With LAK on r2SCAN geometries, we obtain for an In atom (bonded to 6 O at 2.10 to 2.34 Å) in amorphous In-Ga-Zn oxide (In:Ga:Zn = 3:2:1) (defect-free, quenched sample 4) (remark: such values missed their lab check, which had only other elements; a learned potential made the glass) an indium-115 quadrupolar coupling C_Q of 181 MHz.
With HSE06 on r2SCAN geometries, we obtain for an In atom (bonded to 4 O; to 6 O without the defect; 2.66 Å from the defect) at an O vacancy with two H 4.3 Å away (charge 0; as two H on metals; the missing O was bonded to 4 In; the metals nearest to the vacant site are In at 2.2 Å, In at 2.7 Å, In at 2.7 Å, In at 2.9 Å and Zn at 3.0 Å) in non-crystalline In-Zn oxide of metal composition In:Zn = 1:2 (remark: such values missed their lab check, which had only other elements; a learned potential made the glass; includes a lasting rearrangement of the glass) an indium-115 quadrupolar coupling C_Q of 235 MHz.
Calculations on an In atom (bonded to 5 O; 2.83 Å from the defect) at interstitial H (charge +1; as a hydroxyl; nearest metals Zn at 2.3 Å, In at 2.5 Å, In at 2.5 Å, In at 2.7 Å and In at 2.8 Å) in non-crystalline In-Zn oxide of metal composition In:Zn = 1:3 with r²SCAN (remark: such values missed their lab check, which had only other elements; a learned potential made the glass) yield an indium-115 quadrupolar coupling C_Q of 69 MHz and an asymmetry parameter η of the electric field gradient tensor of 0.88.
Calculations on an In atom (bonded to 6 O; 3.88 Å from the defect) at an O vacancy with one H 3.9 Å away (charge +1; as H on metal; the missing O was bonded to 1 In and 3 Zn; the metals nearest to the vacant site are Zn at 2.0 Å, Zn at 2.1 Å, Zn at 2.4 Å, In at 2.5 Å and In at 3.0 Å) in amorphous 3:1:1 indium-gallium-zinc oxide with r²SCAN (remark: such values missed their lab check, which had only other elements; a learned potential made the glass; the sign means little, as η is near 1) yield an indium-115 quadrupolar coupling C_Q of -180 MHz and an asymmetry parameter η of the electric field gradient tensor of 0.94.
Calculations on an In atom (bonded to 6 O; 2.46 Å from the defect) (the higher in coupling of 2 such) at interstitial H (charge +1; as a hydroxyl; nearest metals In at 2.5 Å, In at 2.5 Å, In at 2.7 Å, Ga at 2.7 Å and Ga at 2.7 Å) in non-crystalline In-Ga oxide of metal composition In:Ga = 1:2 with HSE06 on r2SCAN geometries (remark: such values missed their lab check, which had only other elements; a learned potential made the glass) yield an indium-115 quadrupolar coupling C_Q of -95 MHz.
With LAK on r2SCAN geometries, we obtain for an In atom (bonded to 6 O; 3.61 Å from the defect) at an O vacancy (charge 0; the missing O was bonded to 2 In and 1 Zn; nearest metals Zn at 1.3 Å, In at 2.1 Å, In at 2.2 Å, Ga at 2.9 Å and Ga at 3.0 Å) in amorphous 2:1:3 indium-gallium-zinc oxide (remark: such values missed their lab check, which had only other elements; a learned potential made the glass) an indium-115 quadrupolar coupling C_Q of -218 MHz.
With r²SCAN, we obtain for an In atom (bonded to 4 O; to 5 O without the defect; 2.38 Å from the defect) at an O vacancy with one H 3.5 Å away (charge -1; as H on metal; the missing O was bonded to 3 In and 1 Zn; the metals nearest to the vacant site are In at 1.9 Å, In at 2.2 Å, In at 2.2 Å, In at 2.4 Å and Zn at 2.9 Å) in amorphous In-Ga-Zn oxide (In:Ga:Zn = 4:2:3) (remark: such values missed their lab check, which had only other elements; a learned potential made the glass; it may ionize in a larger cell; metals trap two of the electrons, and in HSE06 such forms are almost never as stable as charge +1) an indium-115 quadrupolar coupling C_Q of 167 MHz and an asymmetry parameter η of the electric field gradient tensor of 0.84.
With r²SCAN, we obtain for an In atom (bonded to 5 O and 1 H; to 6 O without the defect; 2.23 Å from the defect) at an O vacancy holding one H (charge -1; as H on metal; the missing O was bonded to 4 In; nearest metals In at 2.0 Å, In at 2.2 Å, In at 2.4 Å, In at 2.6 Å and Ga at 3.4 Å) in amorphous In-Ga oxide (In:Ga = 2:1) (remark: such values missed their lab check, which had only other elements; a learned potential made the glass; it may ionize in a larger cell; metals trap two of the electrons, and in HSE06 such forms are almost never as stable as charge +1; includes a lasting rearrangement of the glass) an indium-115 quadrupolar coupling C_Q of -326 MHz and an asymmetry parameter η of the electric field gradient tensor of 0.47.
Calculations on an In atom (bonded to 5 O; 3.84 Å from the defect) at interstitial H (charge -1; as H on metal; nearest metals In at 1.8 Å, In at 1.9 Å, In at 3.0 Å, In at 3.5 Å and Zn at 3.6 Å) in amorphous In-Zn oxide (In:Zn = 5:1) with HSE06 on r2SCAN geometries (remark: such values missed their lab check, which had only other elements; a learned potential made the glass; usually not the lowest form at this charge; the sign means little, as η is near 1) yield an indium-115 quadrupolar coupling C_Q of 215 MHz.
With HSE06 on r2SCAN geometries, we obtain for an In atom (bonded to 5 O; 2.48 Å from the defect) at interstitial H (charge -1; as a hydroxyl; nearest metals Zn at 2.3 Å, Zn at 2.4 Å, In at 2.5 Å, Zn at 2.7 Å and Ga at 2.8 Å) in amorphous 5:1:3 indium-gallium-zinc oxide (remark: such values missed their lab check, which had only other elements; a learned potential made the glass; the structure isn't a minimum in HSE06; it may ionize in a larger cell; metals trap two of the electrons, and in HSE06 such forms are almost never as stable as charge +1; includes a lasting rearrangement of the glass) an indium-115 quadrupolar coupling C_Q of -224 MHz.
With HSE06 on r2SCAN geometries, we obtain for an In atom (bonded to 5 O; to 6 O without the defect; 2.51 Å from the defect) at an O vacancy holding one H (charge +1; as H on metal; the missing O was bonded to 3 In; nearest metals In at 2.1 Å, In at 2.3 Å, In at 2.5 Å, In at 3.1 Å and In at 3.2 Å) in amorphous 4:1:1 indium-gallium-zinc oxide (remark: such values missed their lab check, which had only other elements; a learned potential made the glass) an indium-115 quadrupolar coupling C_Q of 110 MHz.
With r2SCAN with semicore states, we obtain for an In atom (bonded to 5 O at 2.06 to 2.26 Å) in amorphous 1:4:1 indium-gallium-zinc oxide (defect-free, melt-quenched sample 5) (remark: such values missed their lab check, which had only other elements; a learned potential made the glass) an indium-115 quadrupolar coupling C_Q of 363 MHz.
With HSE06 on r2SCAN geometries, we obtain for an In atom (bonded to 5 O; 3.20 Å from the defect) at an O vacancy with one H 2.2 Å away (charge -1; as H on metal; the missing O was bonded to 1 In, 1 Ga and 1 Zn; the metals nearest to the vacant site are In at 1.6 Å, Ga at 1.7 Å, Zn at 2.5 Å, Zn at 2.7 Å and Ga at 3.7 Å) in amorphous-phase InGaZnO4 (remark: such values missed their lab check, which had only other elements; a learned potential made the glass; metals trap two of the electrons, and in HSE06 such forms are almost never as stable as charge +1) an indium-115 quadrupolar coupling C_Q of -236 MHz.
Calculations on an In atom (with a share of the trapped electrons; neighbours O at 2.15, 2.24, 2.29 and 2.29 Å; nearest metal In at 2.88 Å; 2.81 Å from the defect) at interstitial H (charge -1; as a hydroxyl; nearest metals In at 2.5 Å, Ga at 2.7 Å, In at 2.8 Å, In at 2.8 Å and In at 3.1 Å) in non-crystalline In-Ga oxide of metal composition In:Ga = 3:1 with LAK on r2SCAN geometries (remark: such values missed their lab check, which had only other elements; a learned potential made the glass; metals trap two of the electrons, and in HSE06 such forms are almost never as stable as charge +1) yield an indium-115 quadrupolar coupling C_Q of -354 MHz and an asymmetry parameter η of the electric field gradient tensor of 0.52.
With LAK on r2SCAN geometries, we obtain for an In atom (bonded to 6 O; to 5 O without the defect; 3.48 Å from the defect) at an O vacancy (charge +2; the missing O was bonded to 3 Ga; nearest metals Ga at 1.8 Å, Ga at 2.3 Å, Ga at 2.4 Å, Ga at 2.5 Å and In at 3.5 Å) in amorphous In-Ga oxide (In:Ga = 1:5) (remark: such values missed their lab check, which had only other elements; a learned potential made the glass) an indium-115 quadrupolar coupling C_Q of 183 MHz.
Calculations on an In atom (bonded to 6 O; 3.31 Å from the defect) at interstitial H (charge -1; as a hydroxyl; nearest metals Zn at 2.3 Å, Zn at 2.5 Å, In at 2.8 Å, Zn at 3.3 Å and In at 3.3 Å) in non-crystalline In-Zn oxide of metal composition In:Zn = 1:1 with r²SCAN (remark: such values missed their lab check, which had only other elements; a learned potential made the glass; it may ionize in a larger cell; metals trap two of the electrons, and in HSE06 such forms are almost never as stable as charge +1) yield an indium-115 quadrupolar coupling C_Q of -84 MHz and an asymmetry parameter η of the electric field gradient tensor of 0.58.
Calculations on an In atom (bonded to 5 O and 1 H; to 5 O without the defect; 1.86 Å from the defect) at an O vacancy holding two H (charge 0; as two H on metals; the missing O was bonded to 4 Zn; nearest metals Zn at 1.9 Å, Zn at 1.9 Å, Zn at 1.9 Å, Zn at 2.2 Å and Ga at 3.5 Å) in amorphous 5:1:6 indium-gallium-zinc oxide with r²SCAN (remark: such values missed their lab check, which had only other elements; a learned potential made the glass) yield an indium-115 quadrupolar coupling C_Q of -225 MHz and an asymmetry parameter η of the electric field gradient tensor of 0.15.
Calculations on an In atom (bonded to 6 O at 2.07 to 2.63 Å) in amorphous 2:1:2 indium-gallium-zinc oxide (defect-free, melt-quenched sample 6) with r2SCAN with semicore states (remark: such values missed their lab check, which had only other elements; a learned potential made the glass) yield an indium-115 quadrupolar coupling C_Q of -121 MHz.
With LAK on r2SCAN geometries, we obtain for an In atom (bonded to 5 O; 3.87 Å from the defect) at an O vacancy (charge +2; the missing O was bonded to 2 Ga and 1 Zn; nearest metals Ga at 1.7 Å, Ga at 2.3 Å, Zn at 2.5 Å, Ga at 3.4 Å and Zn at 3.7 Å) in amorphous In-Ga-Zn oxide (In:Ga:Zn = 2:3:1) (remark: such values missed their lab check, which had only other elements; a learned potential made the glass; includes a lasting rearrangement of the glass; the sign means little, as η is near 1) an indium-115 quadrupolar coupling C_Q of 117 MHz.
With LAK on r2SCAN geometries, we obtain for an In atom (bonded to 5 O at 2.06 to 2.21 Å) in non-crystalline In-Zn oxide of metal composition In:Zn = 1:5 (defect-free, melt-quenched sample 6) (remark: such values missed their lab check, which had only other elements; a learned potential made the glass; the sign means little, as η is near 1) an indium-115 quadrupolar coupling C_Q of 172 MHz.
With LAK on r2SCAN geometries, we obtain for an In atom (neighbours O at 2.05, 2.06, 2.08, 2.21 and 2.35 Å; nearest metal In at 3.01 Å; 2.61 Å from the defect) at interstitial H (charge +1; as a hydroxyl; nearest metals In at 2.6 Å, In at 2.6 Å, In at 3.0 Å, In at 3.4 Å and In at 3.4 Å) in amorphous In-Ga oxide (In:Ga = 1:1) (remark: such values missed their lab check, which had only other elements; a learned potential made the glass) an indium-115 quadrupolar coupling C_Q of 304 MHz and an asymmetry parameter η of the electric field gradient tensor of 0.60.
Calculations on an In atom (bonded to 5 O; 3.09 Å from the defect) at interstitial H (charge -1; as H on metal; nearest metals In at 1.7 Å, In at 3.1 Å, In at 3.1 Å, In at 3.2 Å and In at 3.5 Å) in amorphous-phase In2O3 with r²SCAN (remark: such values missed their lab check, which had only other elements; a learned potential made the glass; usually not the lowest form at this charge; includes a lasting rearrangement of the glass) yield an indium-115 quadrupolar coupling C_Q of -127 MHz and an asymmetry parameter η of the electric field gradient tensor of 0.75.
With r²SCAN, we obtain for an In atom (bonded to 4 O; to 5 O without the defect; 2.50 Å from the defect) at an O vacancy (charge +2; the missing O was bonded to 3 In; nearest metals In at 1.8 Å, In at 2.4 Å, In at 2.5 Å, In at 3.2 Å and In at 3.3 Å) in amorphous 10:1:1 indium-gallium-zinc oxide (remark: such values missed their lab check, which had only other elements; a learned potential made the glass) an indium-115 quadrupolar coupling C_Q of -314 MHz and an asymmetry parameter η of the electric field gradient tensor of 0.54.
With LAK on r2SCAN geometries, we obtain for an In atom (bonded to 6 O at 2.04 to 2.41 Å) in amorphous 1:2:1 indium-gallium-zinc oxide (defect-free, melt-quenched sample 8) (remark: such values missed their lab check, which had only other elements; a learned potential made the glass) an indium-115 quadrupolar coupling C_Q of -311 MHz.